Computed values

- trigonal Ti2MnAg2S6 in No. 162: r²SCAN shifted to the HSE06 gap static index of refraction (electronic only) 3.62, ε_inf 13.1, index of refraction n for 589 nm light 3.77, birefringence in the long-wavelength limit 0.410, 589 nm birefringence 0.612, photon energy at which the direct absorption coefficient reaches 1 μm⁻¹ 1.26 eV
- triclinic C12H19Cl2N3OPd in No. 2: r²SCAN+rVV10 shifted to the HSE06 gap static index of refraction (electronic only) 1.70, ε_inf 2.88, index of refraction n for 589 nm light 1.72, birefringence in the long-wavelength limit 0.098, 589 nm birefringence 0.105, Abbe's number 37
- triclinic Sn2Si2O7 in No. 2: r²SCAN shifted to the HSE06 gap static index of refraction (electronic only) 1.89, ε_inf 3.56, index of refraction n for 589 nm light 1.93, birefringence in the long-wavelength limit 0.033, 589 nm birefringence 0.036, Abbe's number 28
- AcFe2PaO8 in I-4m2: r²SCAN+U shifted to the HSE06 gap static index of refraction (electronic only) 2.27, ε_inf 5.17, index of refraction n for 589 nm light 2.55, birefringence in the long-wavelength limit 0.184, 589 nm birefringence 0.302, photon energy at which the direct absorption coefficient reaches 1 μm⁻¹ 2.27 eV
- Ca2PoI2 in P-3m1: r²SCAN shifted to the HSE06 gap + spin-orbit coupling static index of refraction (electronic only) 2.20, ε_inf 4.84, index of refraction n for 589 nm light 2.35, birefringence in the long-wavelength limit 0.043, 589 nm birefringence 0.080, photon energy at which the direct absorption coefficient reaches 1 μm⁻¹ 3.14 eV
- triclinic C4H2Cl2O3 in No. 2: r²SCAN+rVV10 shifted to the HSE06 gap static index of refraction (electronic only) 1.73, ε_inf 2.99, index of refraction n for 589 nm light 1.76, birefringence in the long-wavelength limit 0.109, 589 nm birefringence 0.126, Abbe's number 28
- SnCO3 in Pnma: r²SCAN shifted to the HSE06 gap static index of refraction (electronic only) 1.97, ε_inf 3.86, index of refraction n for 589 nm light 2.03, birefringence in the long-wavelength limit 0.179, 589 nm birefringence 0.177, Abbe's number 20
- monoclinic TaSr2N3 in No. 15: r²SCAN shifted to the HSE06 gap static index of refraction (electronic only) 2.30, ε_inf 5.28, index of refraction n for 589 nm light 2.41, birefringence in the long-wavelength limit 0.049, 589 nm birefringence 0.037, Abbe's number 15
- CsSbCl6 in C2/c: r²SCAN+rVV10 shifted to the HSE06 gap static index of refraction (electronic only) 1.82, ε_inf 3.30, index of refraction n for 589 nm light 1.86, birefringence in the long-wavelength limit 0.008, 589 nm birefringence 0.011, Abbe's number 23
- rhombohedral Pu3ScCs4S8 in No. 166: r²SCAN+rVV10 shifted to the HSE06 gap static index of refraction (electronic only) 2.28, ε_inf 5.19, index of refraction n for 589 nm light 2.62, birefringence in the long-wavelength limit 0.207, 589 nm birefringence 0.512, photon energy at which the direct absorption coefficient reaches 1 μm⁻¹ 2.01 eV
- tetragonal AlInTe2 in No. 122: r²SCAN+rVV10 shifted to the HSE06 gap static index of refraction (electronic only) 3.20, ε_inf 10.2, index of refraction n for 589 nm light 4.16, birefringence in the long-wavelength limit 0.541, 589 nm birefringence 0.889, photon energy at which the direct absorption coefficient reaches 1 μm⁻¹ 1.97 eV
- monoclinic NpSe2Cl2 in No. 12: r²SCAN+rVV10 shifted to the HSE06 gap static index of refraction (electronic only) 2.56, ε_inf 6.54, index of refraction n for 589 nm light 2.36, birefringence in the long-wavelength limit 0.184, 589 nm birefringence 0.935, photon energy at which the direct absorption coefficient reaches 1 μm⁻¹ 1.33 eV
- monoclinic ZrRb2Cl4F2 in No. 12: r²SCAN+rVV10 shifted to the HSE06 gap static index of refraction (electronic only) 1.69, ε_inf 2.87, index of refraction n for 589 nm light 1.72, birefringence in the long-wavelength limit 0.101, 589 nm birefringence 0.116, Abbe's number 37
- GaAlS3 in Cmc21: r²SCAN+rVV10 shifted to the HSE06 gap static index of refraction (electronic only) 2.39, ε_inf 5.73, index of refraction n for 589 nm light 2.49, birefringence in the long-wavelength limit 0.178, 589 nm birefringence 0.204, Abbe's number 21
- monoclinic Tl5CsBr6 in No. 12: r²SCAN+rVV10 shifted to the HSE06 gap static index of refraction (electronic only) 2.08, ε_inf 4.34, index of refraction n for 589 nm light 2.18, birefringence in the long-wavelength limit 0.009, 589 nm birefringence 0.010, Abbe's number 14
- rhombohedral CaSrO2 in No. 166: r²SCAN shifted to the HSE06 gap static index of refraction (electronic only) 1.83, ε_inf 3.33, index of refraction n for 589 nm light 1.86, birefringence in the long-wavelength limit 0.000, 589 nm birefringence 0.001, Abbe's number 39
- monoclinic Pm2PrNa3S6 in No. 12: r²SCAN shifted to the HSE06 gap static index of refraction (electronic only) 2.24, ε_inf 5.01, index of refraction n for 589 nm light 2.36, birefringence in the long-wavelength limit 0.123, 589 nm birefringence 0.152, Abbe's number 13
- orthorhombic TaRb3S4 in No. 62: r²SCAN+rVV10 shifted to the HSE06 gap static index of refraction (electronic only) 1.99, ε_inf 3.96, index of refraction n for 589 nm light 2.08, birefringence in the long-wavelength limit 0.016, 589 nm birefringence 0.018, Abbe's number 15
- monoclinic Hg2K2TeO6 in No. 12: r²SCAN shifted to the HSE06 gap static index of refraction (electronic only) 1.94, ε_inf 3.75, index of refraction n for 589 nm light 2.02, birefringence in the long-wavelength limit 0.176, 589 nm birefringence 0.214, photon energy at which the direct absorption coefficient reaches 1 μm⁻¹ 2.61 eV
- monoclinic CdMgSe2 in No. 8: r²SCAN+rVV10 shifted to the HSE06 gap static index of refraction (electronic only) 2.26, ε_inf 5.12, index of refraction n for 589 nm light 2.41, birefringence in the long-wavelength limit 0.016, 589 nm birefringence 0.025, photon energy at which the direct absorption coefficient reaches 1 μm⁻¹ 2.55 eV
- rhombohedral Ga12Bi2Sr6O27 in No. 146: r²SCAN shifted to the HSE06 gap + spin-orbit coupling static index of refraction (electronic only) 1.83, ε_inf 3.35, index of refraction n for 589 nm light 1.87, birefringence in the long-wavelength limit 0.009, 589 nm birefringence 0.007, Abbe's number 30
- rhombohedral SnLiF3 in No. 160: r²SCAN shifted to the HSE06 gap static index of refraction (electronic only) 1.73, ε_inf 2.99, index of refraction n for 589 nm light 1.77, birefringence in the long-wavelength limit 0.038, 589 nm birefringence 0.048, Abbe's number 27
- orthorhombic Zn2NCl in No. 33: r²SCAN shifted to the HSE06 gap static index of refraction (electronic only) 2.02, ε_inf 4.09, index of refraction n for 589 nm light 2.08, birefringence in the long-wavelength limit 0.040, 589 nm birefringence 0.039, Abbe's number 26
- monoclinic InF2 in No. 15: r²SCAN shifted to the HSE06 gap static index of refraction (electronic only) 1.81, ε_inf 3.28, index of refraction n for 589 nm light 1.90, birefringence in the long-wavelength limit 0.047, 589 nm birefringence 0.061, photon energy at which the direct absorption coefficient reaches 1 μm⁻¹ 2.96 eV
- monoclinic Ti2Bi2O7 in No. 12: r²SCAN shifted to the HSE06 gap static index of refraction (electronic only) 2.22, ε_inf 4.94, index of refraction n for 589 nm light 2.30, birefringence in the long-wavelength limit 0.041, 589 nm birefringence 0.052, Abbe's number 21
- KVHSe2O7 in P21/m: r²SCAN+U shifted to the HSE06 gap static index of refraction (electronic only) 1.82, ε_inf 3.32, index of refraction n for 589 nm light 1.85, birefringence in the long-wavelength limit 0.158, 589 nm birefringence 0.170, Abbe's number 37
- monoclinic Rb2PtC2O6 in No. 12: r²SCAN shifted to the HSE06 gap static index of refraction (electronic only) 1.69, ε_inf 2.85, index of refraction n for 589 nm light 1.71, birefringence in the long-wavelength limit 0.169, 589 nm birefringence 0.184, Abbe's number 42
- monoclinic Co2ZnPbF8 in No. 10: r²SCAN+U shifted to the HSE06 gap static index of refraction (electronic only) 1.62, ε_inf 2.62, index of refraction n for 589 nm light 1.64, birefringence in the long-wavelength limit 0.033, 589 nm birefringence 0.034, Abbe's number 46
- monoclinic PuYLi2S4 in No. 10: r²SCAN shifted to the HSE06 gap static index of refraction (electronic only) 2.39, ε_inf 5.72, index of refraction n for 589 nm light 2.70, birefringence in the long-wavelength limit 0.214, 589 nm birefringence 0.371, photon energy at which the direct absorption coefficient reaches 1 μm⁻¹ 2.02 eV
- orthorhombic La2NCl3 in No. 72: r²SCAN shifted to the HSE06 gap static index of refraction (electronic only) 2.02, ε_inf 4.10, index of refraction n for 589 nm light 2.08, birefringence in the long-wavelength limit 0.036, 589 nm birefringence 0.042, Abbe's number 26
- tetragonal MnAgF6 in No. 139: r²SCAN+U shifted to the HSE06 gap static index of refraction (electronic only) 1.78, ε_inf 3.17, index of refraction n for 589 nm light 1.97, birefringence in the long-wavelength limit 0.151, 589 nm birefringence 0.321, photon energy at which the direct absorption coefficient reaches 1 μm⁻¹ 2.21 eV
- cubic PdRb2F6 in No. 225: r²SCAN shifted to the HSE06 gap static index of refraction (electronic only) 1.58, ε_inf 2.51, index of refraction n for 589 nm light 1.61, Abbe's number 38, photon energy at which the direct absorption coefficient reaches 1 μm⁻¹ 4.87 eV, computed onset–gap separation (E_onset − E_gap) 0.25 eV